Calculated properties

## amorphous HfO2 with 6.7 OH per nm², reaction O-H* + Mo(NtBu)2(NMe2)2 → O-Mo(NtBu)(NHtBu)(NMe2)2* (Mo(NtBu)2(NMe2)2 = bis(tert-butylimido)bis(dimethylamido)molybdenum), 2.39 nm² cell
r2SCAN+rVV10 results
remark: one patch of a glass that a learned potential made
Bader charge of the reacting H atom at the transition state: 0.56 e
Bader charge of the reacting Mo atom at the transition state: 2.35 e
Bader charge of the reacting N atom at the transition state: -1.16 e

## wz-CoO(0001) with 5.7 bridging OH nm⁻², as a model of the native oxide on cobalt, reaction O-H* + MoO2Cl2 → O-MoO2Cl* + HCl at a full inhibitor layer of aniline (bound by aniline + OH* → C6H6N* + H2O; 3.6 per nm²), simulation cell cross-section 1.40 nm²
r2SCAN+rVV10 results
Bader charge of the reacting H atom at the transition state: 0.42 e
Bader charge of the reacting Mo atom at the transition state: 2.62 e
Bader charge of the reacting Cl atom at the transition state: -0.46 e

## disordered RuO2 layer on Ru(0001), with 3.8 OH per nm² (a model of ruthenium's native oxide), reaction O-H* + MoO2Br2 → O-MoO2Br* + HBr, 1.57 nm² cell
r2SCAN+rVV10 results
remark: one patch of a glass that a learned potential made
Bader charge of the reacting H atom at the transition state: 0.32 e
Bader charge of the reacting Mo atom at the transition state: 2.53 e
Bader charge of the reacting Br atom at the transition state: -0.20 e

## bare W(110), reaction [C6H5N]H* + SiH2(NEt2)2 → [C6H5N]SiH2(NEt2)* + HNEt2 (SiH2(NEt2)2 = bis(diethylamino)silane) at a full inhibitor layer of aniline (bound by aniline → C6H6N* + ½ H2; 2.7 per nm²), 1.48 nm² cell
r2SCAN+rVV10 results
remark: an unconfirmed saddle
Bader charge of the reacting H atom at the transition state: 0.46 e
Bader charge of the reacting Si atom at the transition state: 2.98 e